Simulation summary

At the PBEsol level, Co₄PtPd₂Ni₃ (P4mm) (P = 5 GPa) shows a ΔV/V_0 of -2.049 %.

At the r2SCAN level, Ni₂AuIn₂ (P3m1) (P = 4 GPa) shows a ΔV/V_0 of -2.949 %.

At the r2SCAN level, TiTaNbN3 (P3m1) (at 3 GPa) shows a ΔV/V_0 of -0.928 %.

At the r2SCAN level, VTi₂Si₃C₆ (P3m1) (P = 8 GPa) shows a ΔV/V_0 of -3.713 %.